DFT results

formula  functional  remark  adsorption energy from the free atom, once it has entered or rearranged the surface [eV]
a single Ru adatom on one layer of pseudomorphic Zn on Cu(100)  r2SCAN+rVV10  this method missed its lab check on metal adatoms; probably depends on the cell's size; functionals disagree on its spin; the added element's arrangement is assumed; one such structure, met by chance  -5.908
isolated Mo adatom on Co(0001) whose top layer contains Sn at a fraction of 1/4  RPBE  the same calculation in r2SCAN+rVV10 missed its lab check on metal adatoms; the added element's arrangement is assumed; one such structure, met by chance  -4.642